formula & space group & system & theory & remark & electron work function [eV] & experiment \\
\hline
ZrB2 & - & (10-11) film, about 13 Å thick, with Ta for the outermost Zr & r2SCAN & - & 4.52 & - \\
ZrTiSi & No. 139 & (001) face, 14.7 Å film & PBEsol & - & 3.30 & - \\
Zr$_{2}$CuZn$_{6}$ & - & film, in (0001) orientation,, about 11 Å thick (on the ordered crystal's own axes), with Ag for the outermost Zn & N12 & - & 4.06 & - \\
Ta$_{2}$MoCo & No. 123 & (110) face, 6.7 Å film & SG4 & - & 4.57 & - \\
LaRu$_{2}$GeSi & No. 107 & (100) face, 8.5 Å film & LDA & - & 4.44 & - \\
Zr$_{5}$Al$_{3}$ & No. 140 & (101) face, 4.8 Å film & HSE06 & - & 3.70 & Zr5Al3 (phase not stated): work function = 3 eV (1550 K, approximate) \\
Mo$_{3}$S$_{5}$Te & - & neutral missing Mo atom (next to 5 S and 1 Te) in a sheet, 27-atom cell & r2SCAN & doubtful & 5.06 & - \\
Y$_{4}$ScAg$_{5}$ & No. 123 & (101) face, 10.3 Å film & PBEsol & - & 3.57 & - \\